First-principles data

With PET-OMAD-S (machine-learned potential), we obtain for tetragonal Zn3SnTe4 in I-42m a softest optical mode frequency at q = 0 (negative if unstable) of 29.39 cm^-1.
With r2SCAN meta-GGA, we obtain for trigonal KLiPdCl6 in P312 (-2.4% biaxial strain in the (11-20) plane, other dimensions held) a softest optical mode frequency at q = 0 (negative if unstable) of 45.10 cm^-1, a relative permittivity εr (electronic contribution, averaged over directions) of 3.473 and a mean long-wavelength refractive index of 1.863.